At the DFT (r2SCAN) level, a neutral C interstitial in HfTaPd6 (P63/mmc) (32-atom cell) shows a max. displacement of host atoms of 0.213 Å. According to DFT (r2SCAN), neutral interstitial nitrogen in monoclinic yttrium scandium zirconium nitride (Y2ScZr3N6) (C2/m) (cell size N_atoms = 36) has a max. displacement of host atoms of 0.593 Å. At the DFT (r2SCAN) level, a neutral interstitial hydrogen atom in tetragonal strontium chromium arsenide (SrCr2As2) (I4/mmm) (cell size N_atoms = 25) (remark: not the ground state) shows a max. displacement of host atoms of 0.267 Å. According to DFT (PBEsol), neutral interstitial cobalt in orthorhombic cobalt zinc tin oxide (CoZnSnO4) (Imma) (cell size N_atoms = 28) has a max. displacement of host atoms of 0.323 Å. According to r²SCAN+D3(BJ), a neutral Al interstitial in Al2Se3 (P3m1) (45-atom cell) has a max. displacement of host atoms of 0.435 Å. At the r²SCAN+D3(BJ) level, a neutral interstitial hydrogen atom in hexagonal titanium telluride (TiTe2) (P6_3mc) (cell size N_atoms = 24) shows a max. displacement of host atoms of 0.295 Å. At the DFT (r2SCAN) level, neutral interstitial calcium in rhombohedral Ca-Rh-Ag compound Ca4RhAg3 (R-3m) (cell size N_atoms = 32) shows a max. displacement of host atoms of 1.698 Å. According to hybrid DFT (HSE06), a neutral H interstitial in RbAg3Te2 (P-3m1) (36-atom cell) has a max. displacement of host atoms of 0.237 Å. At the DFT (r2SCAN) level, a neutral O interstitial in Cr2Ir (Fd-3m) (24-atom cell) shows a max. displacement of host atoms of 0.366 Å. According to DFT (PBEsol), a neutral interstitial argon atom in monoclinic MgH4O2Br2 (C2/m) (cell size N_atoms = 27) has a max. displacement of host atoms of 0.128 Å. At the DFT (r2SCAN) level, neutral interstitial zirconium in hexagonal Zr4GaGeC2 (P-6m2) (cell size N_atoms = 32) shows a max. displacement of host atoms of 1.831 Å. According to DFT (r2SCAN), a neutral interstitial hydrogen atom in rhombohedral lutetium lanthanum oxide (LuLaO2) (R-3m) (cell size N_atoms = 28) has a max. displacement of host atoms of 0.095 Å.